Calculated properties

When CdAl4SbAs3Se (Pm) is calculated with PBEsol, the mean electron mass is 0.10 electron masses.

When a (110)-oriented surface of Sr4ZnIn3 (P4/mmm) (5.6 Å thick) is calculated with HSE06 (remark: doubtful: it includes the strain energy of another functional's geometry), the surface energy is 0.49 J/m².

When HfZr3Co4Zn2 (C2) is calculated with r2SCAN, the density is 8.781 g/cm³, the mean distance to the nearest neighbour is 2.458 Å, the lattice constant a is 6.586 Å, the lattice constant b is 7.359 Å, the lattice constant c is 6.583 Å and the β of the conventional cell is 104.0 °.

We ran r2SCAN on aluminum on the tin site (Al_Sn) (site 6 of 7) in Sn7Ge2Si5 (Imm2) (1 in every 14 substituted) and found that its substitution energy is -0.09 eV.

When a neutral missing ruthenium atom (v_Ru) (site 1 of 2) in Ti5Ru4Ga (P4/mmm) (40-atom simulation cell) is calculated with r2SCAN, the density of states within about 0.4 eV of the Fermi level is 0.497 states/eV per atom.

We ran GAM on hafnium on the bismuth site (Hf_Bi) in Ba2BiSbO6 (C2/m) (1 in every 4 substituted) (remark: doubtful: it includes the strain energy of another functional's geometry) and found that its substitution energy is -4.22 eV.

When C substituting for N (site 3 of 4) in Zr4Ti2NbN7 (R-3m) (14.3% C) is calculated with r2SCAN, the density of states within about 0.4 eV of the Fermi level is 0.360 states/eV per atom.

When Ag2Cu5 (I4/mmm) is calculated with MACE-MPA-0 (machine-learned potential), the lowest optical phonon at the zone centre (negative if imaginary) is 62.95 cm⁻¹.

When a (11-20)-oriented surface of AgCu4Al3 (P3m1) (4.1 Å thick) is calculated with BEEF-vdW, the density of states within about 0.2 eV of the Fermi level is 0.430 states/eV per atom.

We ran LDA on ZrSnSe4 (P21/m) and found that its mean electron mass is 0.76 electron masses.

We ran r2SCAN on strontium on the barium site (Sr_Ba) (14-fold site) in Ba2Mg3Si4 (P-1) (1 in every 8 substituted) and found that its lattice constant a is 4.618 Å, its lattice constant b is 6.455 Å, its lattice constant c is 15.64 Å, its mean distance from the doped site to its 14 nearest neighbours is 3.515 Å and its change in volume per atom is -0.789 %.

We ran HSE06 on a (110)-oriented surface of BaZn2 (Imma) (10.5 Å thick) and found that its computed band gap is 0.00 eV.

When a neutral As-on-In antisite in In2Ga2AlAs5 (I-4m2) (30-atom cell) is calculated with r2SCAN, the mean outward shift of the defect site's first shell of neighbours is -0.001 Å and the largest shift of a host atom is 0.032 Å.

We ran MEAM (force field) on Ni6MnFe5 (Cm) and found that its transverse speed of sound in a polycrystal is 2.779 km/s and its elastic Debye temperature is 411.1 K.

We ran rev-vdW-DF2 on HfCu4Zn4 (I4/mmm) (remark: doubtful: it includes the strain energy of another functional's geometry) and found that its energy of formation is -0.09 eV per atom.

When cesium on the barium site (Cs_Ba) in barium silicide (P6/mmm) (1 in every 12 substituted) is calculated with PBEsol, the substitution energy is 1.94 eV.